Computed values

At the DFT-PBEsol level, Cs2H2FI3 in Fmm2 shows a volume per atom of 38.0 Å^3/atom.
At the DFT-PBEsol level, Cu2CdSnSSe3 in Cm (+3% uniaxial strain along [010], other dimensions held) shows a lowest optical phonon frequency at Γ (imaginary shown as negative) of 51.34 cm⁻¹.
According to DFT-PBEsol, ZnCu7 in Fm-3m has a near-Fermi-level density of states (DOS, window half-width ≈ 0.2 eV) of 0.311 states/eV per atom.
According to r2SCAN+rVV10, Ti3Ru2CoAl3 in P-62m has a near-Fermi-level density of states (DOS, window half-width ≈ 0.2 eV) of 0.634 states/eV per atom.
At the DFT-HSE06 level, Rb3Bi3Te2SSe3 in Cm (at the lattice parameters of K3Bi3Te2SSe3) shows a lowest optical phonon frequency at Γ (imaginary shown as negative) of 39.16 cm⁻¹.
At the MACE-MPA-0+D3(BJ) (machine-learned potential) level, ZrTiSnS6 in Cm shows a volume per atom of 21.1 Å^3/atom.
According to DFT-r2SCAN, RuIr in P4/nmm (on the lattice of RuNi) has a 300 K lattice-scattering resistivity in the basal plane of 3.790 uOhm cm, a c-axis ρ_e-ph at 300 K of 4.728 uOhm cm, an electron-phonon coupling parameter of 0.426 and an electron mean free path λ (300 K) of 10.45 nm.
According to DFT-r2SCAN, ScGaSe2O6F2 in Pm (remark: doubtful) has a hole effective mass (harmonic mean over directions) of 2.236 m₀.